Computed values

PBE predicts that TiIr2NbO8 (Cmmm) has a computed band gap of 0.00 eV.
PBEsol predicts that CuPt-ordered In2PAs ((0001)-plane biaxial strain: -1%) has an energy relative to the unstrained cell of 2.466 meV/atom and a mean in-plane stress, positive in tension of -1.314 GPa.